compound  symmetry  functional  computed band gap [eV]
monoclinic InGa<sub>2</sub>As<sub>2</sub>Sb  Cm  TASK  0.69